Osmium replacing hafnium in m-hafnium oxide (total spin moment of 1 μB in the -3 charge state and 0 μB in the -4 charge state, with a metastable structure in the -3 charge state) was studied in DD-r²SCAN (remark: one charge is never the lowest (negative U); such barriers missed their lab check, and real ones can be far lower), where its electron capture barrier E_b (classical, CCD, initial charge state q = -3) equals 0.16 eV and its Marcus barrier for electron capture in charge state -3 equals 0.15 eV.